Computed values

At the r2SCAN+D3(BJ) level, TiSnS2Te2 [P3m1, No. 156] (constrained to the ZrSnS2Te2 lattice) shows a lowest optical phonon at the zone centre (negative if imaginary) of 18.75 cm⁻¹.